First-principles data

tetragonal Al<sub>2</sub>Cu<sub>2</sub>NiIrTi<sub>2</sub> in No. 115, substitutional Cd on the Cu site (site 1 of 2), 1/8 substitution
functional: HSE06 hybrid DFT
remark: doubtful: it includes the strain energy of another functional's geometry
energy of substitution: 1.28 eV

monoclinic ordered GeS<sub>1.5</sub>Se<sub>0.5</sub> in No. 8, substitutional I on the Se site, 1/6 substitution
functional: r²SCAN+D3(BJ)
energy of substitution: 0.83 eV

Pd3As in P1, Si substituting for As, 1 in 8
functional: DFT (PBEsol)
energy of substitution: -1.05 eV

orthorhombic SnZnKCs in No. 38, substitutional Rb on the K site, 1/8 substitution
functional: r2SCAN meta-GGA
energy of substitution: -0.05 eV

tetragonal Mo<sub>2</sub>CaGe<sub>2</sub>C in No. 123, substitutional B on the C site, 1/4 substitution
functional: BEEF-vdW
remark: doubtful: it includes the strain energy of another functional's geometry
energy of substitution: -0.07 eV

4Hb-TaS<sub>2</sub>, substitutional Sn on the Ta site (site 2 of 2), 1/12 substitution
functional: r²SCAN+SOC
remark: doubtful: it includes the strain energy of another functional's geometry
energy of substitution: 4.36 eV

Re3MoO12 in Pmmm, Nb substituting for Re (site 1 of 2), 1 in 6
functional: DFT (PBEsol)
remark: doubtful
energy of substitution: -3.15 eV

cubic CoMoTi<sub>2</sub> in No. 225, substitutional Hf on the Ti site, 1/16 substitution
functional: DFT-LDA
remark: doubtful: it includes the strain energy of another functional's geometry
energy of substitution: 0.33 eV

triclinic Cr<sub>2</sub>Ag<sub>2</sub>O<sub>7</sub> in No. 2, substitutional W on the Cr site (site 1 of 2), 1/8 substitution
functional: BLYP
remark: doubtful: it includes the strain energy of another functional's geometry
energy of substitution: -1.24 eV

Chevrel-phase Mo<sub>6</sub>SrSe<sub>8</sub>, substitutional Cl on the Se site (3-fold site), 1/16 substitution
functional: PET-OMat-S (machine-learned potential)
energy of substitution: -0.71 eV

orthorhombic MoTa<sub>3</sub>S<sub>6</sub>Se<sub>2</sub> in No. 44, substitutional Bi on the Ta site (next to 4 S and 2 Se), 1/6 substitution
functional: OFR2
remark: doubtful: it includes the strain energy of another functional's geometry
energy of substitution: 4.99 eV

tetragonal Ga<sub>2</sub>ZnSiAs<sub>4</sub> in No. 121, substitutional In on the Ga site, 1/10 substitution
functional: MACE-MPA-0 (machine-learned potential)
energy of substitution: 0.40 eV